{"formula": "TiRuV2N4", "sg": "P3m1", "xc": "PET-OMat-S (machine-learned potential)", "elastic constant C44 [GPa]": 41.15, "Poisson's ratio (Hill average)": 0.406, "longitudinal speed of sound in a polycrystal [km/s]": 7.120, "transverse speed of sound in a polycrystal [km/s]": 2.830, "elastic Debye temperature [K]": 432.6}
{"formula": "tetragonal PtRu2W", "sg": "P4/mmm", "xc": "SevenNet-0 (machine-learned potential)", "elastic constant C44 [GPa]": 121.0, "Poisson's ratio (Hill average)": 0.382, "longitudinal speed of sound in a polycrystal [km/s]": 5.174, "transverse speed of sound in a polycrystal [km/s]": 2.259, "elastic Debye temperature [K]": 309.6}
{"formula": "MoCuNi2", "sg": "I4/mmm", "xc": "PET-OMat-S (machine-learned potential)", "elastic constant C44 [GPa]": 109.7, "Poisson's ratio (Hill average)": 0.364, "longitudinal speed of sound in a polycrystal [km/s]": 5.488, "transverse speed of sound in a polycrystal [km/s]": 2.539, "elastic Debye temperature [K]": 370.4}
{"formula": "trigonal Zn2Cu2ZrSr", "sg": "P-3m1", "xc": "PET-OMAD-S (machine-learned potential)", "elastic constant C44 [GPa]": 15.09, "Poisson's ratio (Hill average)": 0.313, "longitudinal speed of sound in a polycrystal [km/s]": 4.002, "transverse speed of sound in a polycrystal [km/s]": 2.090, "elastic Debye temperature [K]": 259.3}
{"formula": "SnPb2SSe2", "sg": "P-3m1", "xc": "MACE-MPA-0 (machine-learned potential)", "elastic constant C44 [GPa]": 33.14, "Poisson's ratio (Hill average)": 0.301, "longitudinal speed of sound in a polycrystal [km/s]": 3.251, "transverse speed of sound in a polycrystal [km/s]": 1.736, "elastic Debye temperature [K]": 189.2}
{"formula": "VNbC2", "sg": "I41/amd", "xc": "PET-OMat-S (machine-learned potential)", "elastic constant C44 [GPa]": 148.1, "Poisson's ratio (Hill average)": 0.250, "longitudinal speed of sound in a polycrystal [km/s]": 8.736, "transverse speed of sound in a polycrystal [km/s]": 5.041, "elastic Debye temperature [K]": 765.1}
{"formula": "hexagonal NiRh2Mo3", "sg": "P-6m2", "xc": "SevenNet-0 (machine-learned potential)", "elastic constant C44 [GPa]": 38.80, "Poisson's ratio (Hill average)": 0.456, "longitudinal speed of sound in a polycrystal [km/s]": 4.734, "transverse speed of sound in a polycrystal [km/s]": 1.351, "elastic Debye temperature [K]": 188.1}
{"formula": "trigonal ZnCd5S2Te4", "sg": "P3m1", "xc": "PBEsol", "elastic constant C44 [GPa]": 13.02, "Poisson's ratio (Hill average)": 0.349, "longitudinal speed of sound in a polycrystal [km/s]": 3.494, "transverse speed of sound in a polycrystal [km/s]": 1.685, "elastic Debye temperature [K]": 181.9}
{"formula": "rhombohedral ordered Mg0.5Hg0.5S", "sg": "R-3m", "xc": "vdW-DF-C09", "elastic constant C44 [GPa]": -7.04}
{"formula": "rhombohedral Ga3In4Sb3As4", "sg": "R3m", "xc": "PET-OMAD-S (machine-learned potential)", "elastic constant C44 [GPa]": 21.21, "Poisson's ratio (Hill average)": 0.297, "Vickers hardness (empirical estimate) [GPa]": 3.486, "longitudinal speed of sound in a polycrystal [km/s]": 3.790, "transverse speed of sound in a polycrystal [km/s]": 2.038, "elastic Debye temperature [K]": 221.9}
{"formula": "tetragonal MgBa2S2Br2", "sg": "I4/mmm", "xc": "PET-OMat-S+D3(BJ) (machine-learned potential)", "elastic constant C44 [GPa]": 11.33, "Poisson's ratio (Hill average)": 0.288, "longitudinal speed of sound in a polycrystal [km/s]": 3.868, "transverse speed of sound in a polycrystal [km/s]": 2.110, "elastic Debye temperature [K]": 228.4}
{"formula": "tetragonal IrRuCaAs2", "sg": "I-4m2", "xc": "PET-OMAD-S (machine-learned potential)", "elastic constant C44 [GPa]": 28.15, "Poisson's ratio (Hill average)": 0.292, "longitudinal speed of sound in a polycrystal [km/s]": 4.081, "transverse speed of sound in a polycrystal [km/s]": 2.211, "elastic Debye temperature [K]": 280.6}